tetragonal InAlP2 (P-4m2), antimony-for-aluminum substitution; HSE06; minimum Sb–P interatomic distance in charge state -1: 2.58 Å; Sb displacement from the ideal lattice site, charge state -1: 0.66 Å
cubic InAl3P4 (P-43m), antimony-for-aluminum substitution, an ordered alloy; HSE06; minimum Sb–P interatomic distance in charge state +2: 2.49 Å; Sb displacement from the ideal lattice site, charge state +2: 0.01 Å; minimum Sb–P interatomic distance in charge state 0: 2.62 Å; Sb displacement from the ideal lattice site, charge state 0: 0.13 Å; minimum Sb–P interatomic distance in charge state -1: 2.57 Å; Sb displacement from the ideal lattice site, charge state -1: 0.75 Å